Calculated properties

InZrTi in P6$_3$/mmc | HSE | computed electronic band gap: 0.00 eV
BaSrPdAg in Amm2 | DFT-LDA | DOS within ~0.2 eV of E$_F$: 0.511 states/eV per atom | mean magnitude of the group velocity on the Fermi surface: 4.942 10⁵ m/s